{"formula": "HfSbS4", "sg": "C2/m, monoclinic", "case": "two-dimensional crystal, 1L", "xc": "rev-vdW-DF2", "remark": "doubtful: it includes the strain energy of another functional's geometry", "ΔH_f [eV/atom]": -0.89}